Formula, System, Theory, Logarithm of the oxygen ion conductivity (or its upper limit) at 1200 K with 2% vacancies on the oxygen sublattice [log₁₀ of S/cm], Arrhenius activation energy of oxygen diffusivity with 2% of oxygen sites unoccupied from MD simulations using a DFT-corrected machine-learning potential [eV]
orthorhombic LaBO3, "element: O, temperature: 1200, vacancies: 2", "PET-MAD corrected by r2SCAN, by classical dynamics", -1.95, 0.75